Calculated properties

ordered CuSnAs0.25P0.75 (P-43m) by MACE-MPA-0 (machine-learned potential) → formation energy 0.30 eV/atom
NiAg2Hg (C2/m) by MACE-MPA-0 (machine-learned potential) → formation energy 0.16 eV/atom
MgGeO2 (P4mm) by DFT-LDA → formation energy -1.97 eV/atom
Ti2VS2Se4 (P3m1) by LAK (remark: doubtful: it includes the strain energy of another functional's geometry) → formation energy -1.12 eV/atom
ordered InP0.5As0.5 (Pmn21) by PBE+D3(BJ) → formation energy -0.20 eV/atom
As2S2Te (I41md) by rev-vdW-DF2 → formation energy -0.03 eV/atom
TlNbC2 (P63mc) by MACE-MPA-0+D3(BJ) (machine-learned potential) → formation energy 0.88 eV/atom
LiGaO2 (P4/mmm) by revTPSS (remark: doubtful: it includes the strain energy of another functional's geometry) → formation energy -1.88 eV/atom
ordered AlSb0.25As0.75 (P-43m) by PET-MAD-S 1.6 (machine-learned potential) → formation energy -0.50 eV/atom
CsTlVO3 (Cmcm) by PBE+U → formation energy -2.00 eV/atom
HfWTi2O8 (Cmmm) by GGA-PBEsol (remark: doubtful) → formation energy -2.87 eV/atom
Ge2InGaS5 (P3m1) by rev-vdW-DF2 → formation energy -0.49 eV/atom